[HSE06 with independent particles] Sr2AlNbO6 (#225), wavelength: 193: absorption coefficient at 193 nm on HSE06's bands = 90.20 per μm, electronic permittivity by independent particles on HSE06's bands = 3.99, Abbe number on HSE06's bands = 33.6
[HSE06 with independent particles] Li3SmI6 (#12), wavelength: 193: absorption coefficient at 193 nm on HSE06's bands = 66.25 per μm, electronic permittivity by independent particles on HSE06's bands = 4.14, Abbe number on HSE06's bands = 18.6